Crystal  Case  Method  Remark  Result
Ir(CH2CHCHCH2)Cp adsorbed on Ir(111)  -  RPBE//rev-vdW-DF2  the same calculation in rev-vdW-DF2 missed its lab check  formation energy (against Ir(CH2CHCHCH2)Cp(g)) 0.33 eV; formation energy (reference species: Ir(s), CH4(g), H2(g)) 12.55 eV
PH2 on the Si-terminated (111) surface of CoSi2  -  RPBE//rev-vdW-DF2  the same calculation in rev-vdW-DF2 missed its lab check  reaction energy of formation from gaseous PH3 and gaseous H2 -0.59 eV
an N vacancy near the interface of Si3N4 on the polar faces of GaN  5.5 Å into the amorphous Si3N4 from interface 1, the Ga face, (0001), of GaN against Si3N4, at a site bonded to 3 Si, Fermi level at the VBM of GaN, against N2 molecules  DFT (r2SCAN)  one site in one model; the defect moves or rebonds away from this site; not checked against measurements  ΔH_f (q = 0) 2.79 eV
C2H5 on N-terminated ε-TaN(10-11)  -  rev-vdW-DF2  this method missed its lab check  reaction energy of formation from gaseous CH4 and gaseous H2 0.11 eV
substitutional nitrogen impurity (N_O) in low-density (5.53 g cm⁻³) amorphous InGaZnO4  parent site O, CN = 4: Ga 1.88 Å, Zn 1.96 Å, Zn 2.03 Å, Zn 2.12 Å, Fermi level: CBM, references: ½N2, ½O2  HISS  a learned potential made the glass; not checked against measurements, and a related check on crystals missed; a single hole may be bound too weakly; one site in one model; includes a lasting rearrangement of the glass  charged-state formation energy (q = 0) 4.72 eV
CF2C(O)CHC(CF3)O_ads on copper (111)  -  optB88-vdW//rev-vdW-DF2  the same calculation in rev-vdW-DF2 missed its lab check  ΔE_f [H2O(g)/CH4(g)/HF(g)/H2(g) reference] 9.32 eV
Al(Me-amd)(CH3) adsorbed on Al-terminated θ-CuAl2(001) precovered with 8.2 N per nm²  1.46 nm² cell, Me-amd: N,N'-dimethylacetamidinate  optB88-vdW//rev-vdW-DF2  the same calculation in rev-vdW-DF2 missed its lab check on clean surfaces; the surface itself rearranges; the search may have missed a lower arrangement of the layer; may include a further rebuilding of the surface  formation energy referenced to solid Al and gas-phase CH4, NH3 and H2 1.28 eV
BH* on O-precovered Mo(110), 8.0 O nm⁻²  in-plane cell area 1.12 nm²  rev-vdW-DF2  this method missed its lab check on clean surfaces  reaction energy of formation from gaseous BH3 and gaseous H2 -1.22 eV; change in E_ads with respect to the pristine surface (positive = less strongly bound) 0.43 eV
interstitial O in amorphous In-Ga oxide (In:Ga = 1:1)  at a site where it rests at charge 0 as a peroxide ion, with O bonded to Ga at 2.00 Å, In at 2.16 Å, and O bonded to In at 2.22 Å, In at 2.34 Å, In at 2.53 Å, Fermi level at the conduction band minimum, against ½O2  DFT (r2SCAN)  a learned potential made the glass; not checked against measurements, and a related check on crystals missed; one site in one model  charged-state formation energy (q = 0) 0.76 eV; charged-state formation energy (q = -2) -0.57 eV
CHCC adsorbed on Al3Sc(111) exposing both Al and Sc atoms  -  r²SCAN+rVV10//rev-vdW-DF2  the same calculation in rev-vdW-DF2 missed its lab check  reaction energy of formation from gaseous CH4 and gaseous H2 4.65 eV
N_O defect in a-In-Zn-O (In/Zn = 1/1)  O site, d(O–Zn) = 1.87, 1.95 Å and d(O–In) = 2.03 Å in the pristine structure, E_F = E_CBM, chemical potentials from ½N2 and ½O2  HISS  a learned potential made the glass; not checked against measurements, and a related check on crystals missed; a single hole may be bound too weakly; one site in one model  charged-state formation energy (q = 0) 4.45 eV
OH_ads on tungsten (110)  -  RPBE//rev-vdW-DF2  the same calculation in rev-vdW-DF2 missed its lab check  reaction energy of formation from gaseous H2O and gaseous H2 -0.78 eV
Ti(CH3CH(CH3)O)3 adsorbed on Si-terminated C49-TiSi2(021) (axes a < c < b)  -  optB88-vdW//rev-vdW-DF2  the same calculation in rev-vdW-DF2 missed its lab check  formation energy referenced to solid Ti and gas-phase CH4, H2O and H2 0.80 eV
Mo(HN(CH3)2)(N(CH3)2)(NH) adsorbed on Mo/N-terminated β-Mo2N(001)  -  rev-vdW-DF2  this method missed its lab check  formation energy referenced to solid Mo and gas-phase CH4, NH3 and H2 1.39 eV
BN adsorbed on Ru/Si-terminated CsCl-type RuSi(110)  -  RPBE//rev-vdW-DF2  the same calculation in rev-vdW-DF2 missed its lab check; the surface itself rearranges  E_f [BH3(g)/NH3(g)/H2(g) reference] 0.36 eV
(O2)_i in a-InZnO (In:Zn = 1:3)  at a site beside a void where it rests at charge 0 as a triplet O2 molecule, with O bonded to Zn at 2.36 Å, and O bonded to Zn at 2.31 Å, Fermi level at the conduction band minimum, against O2 gas  DD-PBE0  a learned potential made the glass; not checked against measurements, and a related check on crystals missed; without dispersion; one site in one model  charged-state formation energy (q = -1) 1.15 eV; charged-state formation energy (q = -2) 0.29 eV
Mo(cyclo[CCHCHCHCHCH]) adsorbed on Si-terminated hexagonal MoSi2(10-11)  -  optB88-vdW//rev-vdW-DF2  the same calculation in rev-vdW-DF2 missed its lab check  formation energy (reference species: Mo(s), CH4(g), H2(g)) 5.80 eV
O vacancy near the amorphous Al2O3/amorphous InGaZnO4 interface  a-InGaZnO4 side, 1.5 Å from interface 1, local coordination 1 Ga + 2 In, Fermi level at the valence band maximum of a-InGaZnO4, O2 molecule reference  hybrid DFT (HSE06)  one site in one model; the carrier is trapped on other atoms nearby; not checked against measurements  ΔH_f (q = +1) 0.92 eV; ΔH_f (q = 0) 3.46 eV
CH2NH2 adsorbed on Si-terminated ZrSi2(021) (axes c < a < b)  -  r²SCAN+rVV10//rev-vdW-DF2  the same calculation in rev-vdW-DF2 missed its lab check  E_f [CH4(g)/NH3(g)/H2(g) reference] -0.14 eV
amorphous indium gallium zinc oxide (In:Ga:Zn = 4:1:1 in atomic ratio) with interstitial fluorine  site of a threefold-coordinated fluoride anion at charge -1, F–In distances of 2.08, 2.15 and 2.26 Å, Fermi energy at the conduction band edge, with respect to ½F2  HSE06 (relaxed in HSE06)  a learned potential made the glass; not checked against measurements; one site in one model  charged-state formation energy (q = -1) -2.73 eV
Ti(C2H4)(CH3)Cl2 adsorbed on Al-terminated γ-TiAl(110)  -  optB88-vdW//rev-vdW-DF2  the same calculation in rev-vdW-DF2 missed its lab check  formation energy referenced to solid Ti and gas-phase CH4, HCl and H2 -2.17 eV
CHCHC_ads on ruthenium (10-15)  -  RPBE//rev-vdW-DF2  the same calculation in rev-vdW-DF2 missed its lab check  reaction energy of formation from gaseous CH4 and gaseous H2 3.20 eV
O vacancy near where SiO2 meets the (11-20) face of 4H-SiC  2.0 Å into the amorphous SiO2 from interface 1, at a site bonded to 2 Si, Fermi level at the VBM of 4H-SiC, against O2 molecules  hybrid DFT (HSE06)  one site in one model; the defect moves or rebonds away from this site; a nearby site is lower; a lower state of another sort isn't counted; not converged with the cell's size; not checked against measurements  ΔH_f (q = -2) 10.69 eV
atomic H adsorbed on Rh(111) precovered with 5.7 CO per nm²  1.57 nm² cell  rev-vdW-DF2  this method missed its lab check on clean surfaces  formation energy E_f with respect to gaseous H2 -0.57 eV